Compound & System & Theory & Remark & ¹⁷O quadrupole coupling C_Q (eQV_zz/h) [MHz] & Electric-field-gradient (EFG) asymmetry η \\
\hline
InGaZnO4 (amorphous, low density, 5.24 g/cm³) & O atom (of a hydroxyl; neighbours In at 2.22 Å (which has 5 O), In at 2.25 Å (6 O), In at 2.30 Å (5 O); H at 0.969 Å; 0.97 Å from the defect) at interstitial H (charge +1; as a hydroxyl; nearest metals In at 2.6 Å, In at 2.7 Å, In at 2.7 Å, Zn at 2.7 Å and Zn at 3.6 Å) & HSE06 on r2SCAN geometries & such values missed their lab check; a learned potential made the glass & -6.27 & 0.46 \\